DFT results

## LaZnSi (space group Pmmm, orthorhombic)
DFT (r2SCAN) results
nearest neighbours (Si–Si): 2.38 Å
nearest neighbours (Zn–Si): 2.42 Å
nearest neighbours (La–Zn): 3.26 Å

## PdZnIn (space group Cmcm, orthorhombic)
DFT (r2SCAN) results
nearest neighbours (Pd–Zn): 2.58 Å
nearest neighbours (Pd–In): 2.81 Å

## USnO (space group P4/nmm)
DFT (r2SCAN) results
nearest neighbours (U–O): 2.34 Å
nearest neighbours (Sn–Sn): 3.08 Å

## Mo2Pt (space group C2/m)
DFT (r2SCAN) results
nearest neighbours (Mo–Mo): 2.67 Å
nearest neighbours (Pt–Pt): 2.67 Å

## CaRu2SiAs (space group I4mm)
DFT (r2SCAN) results
nearest neighbours (Ru–Si): 2.35 Å
nearest neighbours (Ru–As): 2.42 Å
nearest neighbours (Ca–As): 3.22 Å

## Li2YReN4 (space group C2, monoclinic)
DFT (r2SCAN) results
nearest neighbours (Re–N): 1.80 Å
nearest neighbours (Li–N): 1.97 Å
nearest neighbours (Y–N): 2.22 Å

## Na4CeNp3Te8 (space group R-3m)
r2SCAN+rVV10 results
nearest neighbours (Np–Te): 3.17 Å
nearest neighbours (Ce–Te): 3.18 Å
nearest neighbours (Na–Te): 3.22 Å

## SrZn2F7 (space group Cmmm)
DFT (r2SCAN) results
nearest neighbours (Zn–F): 1.92 Å
nearest neighbours (Sr–F): 2.56 Å